DFT results

N12-SX run on RbLiZnO2 [C2/m], S substituting for O (3-fold site), 8.33% S finished: calculated largest spacing between adjacent energy levels near the Fermi level = 3.787 eV, calculated occupied-unoccupied gap = 3.787 eV